Calculated properties

At the r²SCAN+rVV10 level, V_Sb⁰ in wurtzite InSb (Sb-rich) shows a defect formation energy of 2.70 eV.
At the r²SCAN level, V_Sc⁰ in Y₅ScN₆ (space group C2/m, No. 12) (Sc-rich) shows a defect formation energy of 8.78 eV.
At the r²SCAN level, V_In⁰ in ZrIn₃ (space group I4/mmm, No. 139) (site 4c at 0 0.5 0, In-rich) shows a defect formation energy of 0.78 eV.
According to r²SCAN, V_Co⁰ in FeCo₃ (space group Fm-3m, No. 225) (site 8c at 0.25 0.25 0.25, Co-rich) has a defect formation energy of 1.56 eV.
According to r²SCAN, a neutral O vacancy in Y2Si2O7 (space group P21/m) (site 2e at 0.99 0.25 0.34, O-rich) has a defect formation energy of 5.92 eV.
At the r²SCAN level, V_Si⁰ in La₅Si₃ (space group I4/mcm, No. 140) (site 8h at 0.39 0.89 0, Si-rich) shows a defect formation energy of 2.62 eV.
At the r²SCAN level, a neutral S vacancy in Ta6S (space group P-1) (S-rich) shows a defect formation energy of 3.46 eV.
According to r²SCAN, V_Ba⁰ in ordered BaZr₀.₁₂₅Ti₀.₈₇₅O₃ (space group I4mm, No. 107) (site 8c at 0.25 0.25 0.25, Ba-rich) has a defect formation energy of 9.14 eV.
At the r²SCAN level, V_O⁰ in SrTi(PO₄)₂ (space group C2/c, No. 15) (site 8f at 0.05 0.28 0.1, O-rich) shows a defect formation energy of 4.50 eV.
According to r²SCAN, V_O⁰ in rynersonite (CaTa₂O₆) (site 8d at 0.02 0.54 0.27, O-rich) has a defect formation energy of 6.51 eV.
According to r²SCAN+rVV10, V_Se⁰ in SrMo₂O₅(SeO₃)₂ (space group P-1, No. 2) (site 2i at 0.27 0.77 0.68, Se-rich) has a defect formation energy of 4.40 eV.
At the r²SCAN level, V_Zr⁰ in Zr₂Ga₃ (space group Fdd2, No. 43) (Zr-rich) shows a defect formation energy of 3.36 eV.
At the r²SCAN level, a neutral Sr vacancy in perovskite SrIrO3 (space group Pnma) (Sr-rich) shows a defect formation energy of 6.76 eV.
According to r²SCAN+rVV10, V_Te⁰ in beta-TeO₂ (Te-rich) has a defect formation energy of 5.74 eV.
At the r²SCAN+rVV10 level, V_Sr⁰ in Sr₃AlAs₃ (space group Cmce, No. 64) (site 8f at 0 0.17 0.15, Sr-rich) shows a defect formation energy of 4.78 eV.
According to r²SCAN+U, V_Ba⁰ in double perovskite Ba₂NiMoO₆ (Ba-rich) has a defect formation energy of 9.94 eV.